Computed values

Zn3HgSe2Te2 [R3m, #160] by MACE-MPA-0 (machine-learned potential) → atomic volume 28 Å^3/atom
TiSrP2O8 [P-3m1, #164] by DD-RSH-CAM → computed energy band gap 5.9 eV; vs observed: TiSrP2O8 (phase not stated): optical gap = 3.6 eV (UV absorption edge, UV-Vis absorption)
Mn2YBaO6 [P4/mmm, #123] by r2SCAN (remark: doubtful: it includes the strain energy of another functional's geometry) → formation energy per atom -2.8 eV/atom
Nb4HgC2As [P-6m2] by PET-OMAD-S (machine-learned potential) → Voigt–Reuss–Hill shear modulus 93.71 GPa, VRH Young's modulus 239.0 GPa, elastic stiffness constant C11 284.3 GPa, elastic stiffness constant C12 99.69 GPa, elastic stiffness constant C13 133.8 GPa, elastic stiffness constant C33 295.1 GPa